Q: What does rev-vdW-DF2//r²SCAN+rVV10 give for the reaction O-Ru(EtCp)* + H2O → O-Ru(OH)* + EtCpH (co-reactant's ligand exchange; following O-H* + Ru(EtCp)(dmpd) → O-Ru(EtCp)* + Hdmpd; the grafted Ru is bonded to one O and one OH of the surface; dmpd = 2,4-dimethylpentadienyl) on α-cristobalite SiO2(101) with single silanols (one OH per surface Si) at 4.9 per nm² (in-plane supercell area 1.63 nm²) (remark: not checked against measurements)?
A: The adsorption energy before reaction (negative if bound) is -0.87 eV, the reaction energy (from the separated reactants to the separated products) is 3.09 eV, the reaction energy (from the separated reactants to the separated products, at the best site found) is 3.07 eV, the reaction energy (from the separated reactants to the adsorbed products, before desorption) is -0.19 eV and the desorption energy of the gaseous product is 3.28 eV.